First-principles data

| crystal | system | functional | remark | mean in-plane Young's modulus of the sheet [N/m] |
|---|---|---|---|---|
| WTe2 | sheet | Stillinger-Weber (force field) | - | 83.56 |
| ordered GeS0.5Se0.5 | nanosheet | PET-OMat-S (machine-learned potential) | doubtful: it relaxed to a cell whose proportions differ from the given one's by over 8% | 21.42 |
| HfZrSnSe6 | sheet | DFT (PBEsol) | - | 52.04 |
| TaS2 | sheet | r2SCAN meta-GGA | - | 94.06 |
| PbSe | nanosheet | GFN1-xTB (tight binding) | - | 67.82 |
| ReSSe | nanosheet | CHGNet 0.3.0 (machine-learned potential) | - | 40.55 |
| GaTe | nanosheet | CHGNet 0.3.0 (machine-learned potential) | - | 15.73 |
| SnBi2Te4 | sheet | DFT (PBE) | - | 68.27 |
| FeSbSe4 | nanosheet | PET-OMat-S (machine-learned potential) | not the ground state | 28.89 |
| CdI2 | nanosheet | DFT (PBEsol) | - | 24.37 |
| CaCl2 | nanosheet | PET-MAD-S 1.6 (machine-learned potential) | - | 25.10 |
| ScBiSe2Te | nanosheet | PET-MAD-S 1.6+D3(BJ) (machine-learned potential) | - | 65.61 |
| GeSiCS | nanosheet | rev-vdW-DF2 | - | 88.73 |
| PtSSe | nanosheet | DFT-LDA | - | 74.41 |
| MoO2 | sheet | SevenNet-l3i5 (machine-learned potential) | - | 103.9 |
| Ge2Sc2S5 | nanosheet | DFT (PBEsol) | - | 152.9 |
| SnI2 | nanosheet | vdW-DF-cx | - | 16.19 |
| NiO | sheet | rigid-ion Morse (force field) | doubtful | 114.7 |
| MoSSe | nanosheet | MACE-MPA-0 (machine-learned potential) | - | 130.9 |
| InTe | sheet | DFT (PBE) | - | 38.31 |
| As | nanosheet | rev-vdW-DF2 | - | 52.18 |
| AsNbSe4 | nanosheet | DFT (PBE) | - | 43.17 |
| GeTe | nanosheet | DFT (PBEsol) | - | 49.71 |
| Sb2SeTe2 | nanosheet | BLYP | - | 58.08 |
| Bi2S3 | nanosheet | r2SCAN meta-GGA | - | 34.06 |
| ReMoTe4 | nanosheet | PET-OMAD-S (machine-learned potential) | - | 86.48 |
| WMoS3Se | nanosheet | GFN1-xTB (tight binding) | - | 94.28 |
| ZrSe2 | sheet | DFT (PBE) | - | 62.09 |
| PtSe2 | nanosheet | r2SCAN meta-GGA | - | 74.76 |
| CdCl2 | nanosheet | r2SCAN meta-GGA | - | 28.47 |
| TiSSe | nanosheet | GFN1-xTB (tight binding) | - | 39.50 |